Simulation summary

| formula | space group | case | method | remark | result |
|---|---|---|---|---|---|
| the reaction CH3OH* → CH3* + OH* on Mo(110) precovered with 2.3 acac per nm² | - | 1.75 nm² cell, acac: acetylacetonate | optB88-vdW//rev-vdW-DF2 | not checked against measurements; the layer rearranges into a lower form than its reference; the layer has a lower arrangement that the search missed | ΔE of reaction with adsorbates at infinite separation -1.69 eV |
| cubic Pt | Fm-3m | freestanding 0.68 nm (111) film, 3-atomic-layer slab, ordered N adsorption on the top side at a coverage of 7.5 × 10¹⁴ atoms/cm² | r²SCAN on rescaled PBEsol geometries | - | DOS at E_F per conductor atom 1.19 states/(eV atom) |
| hexagonal NbSi2 | P6222 | interstitial hydrogen diffusion | r²SCAN | not checked against measurements | migration barrier for 3D diffusion without ZPE correction 0.53 eV; ZPE-corrected migration barrier for 3D diffusion 0.50 eV |
| isolated Sb adatom at the B-type step (triangular microfacet) on Ag(111) | - | - | r²SCAN+rVV10 | - | minimum Ag distance at the step's foot 2.82 Å; QTAIM charge at the foot of the step -0.03 e; magnitude of the Hirshfeld spin moment at the step's foot 0.00 μB |